DFT results

crystal & method & remark & defect formation energy at the boundary minus that of the same defect in bulk NiSi [eV] \\
\hline
diffusion of the Si self-interstitial along the (110) twin boundary in MnP-type NiSi & DFT (r2SCAN) & not checked against measurements; the defect's lowest form includes an antisite, and might come apart & -0.63 \\